Calculated properties

Q: What does r²SCAN give for a Ga atom (neighbours O at 1.86, 1.91, 1.96 and 2.01 Å; H at 1.71 Å; nearest metal Ga at 3.01 Å; 1.71 Å from the defect) at an O vacancy holding one H (charge +1; as H on metal; the missing O was bonded to 2 In and 2 Ga; nearest metals Ga at 1.8 Å, In at 2.1 Å, Ga at 2.3 Å, In at 2.5 Å and In at 3.6 Å) in a-InGaZnO₄ model prepared by cooling at 270 K/ps (remark: such values missed their lab check; a learned potential made the glass)?
A: The quadrupole coupling C_Q of ⁷¹Ga is 14.8 MHz and the field-gradient asymmetry η is 0.73.